Simulation summary

BaMg2N6SrTa2 (Pmmn) | r2SCAN | calculated Eg: 1.63 eV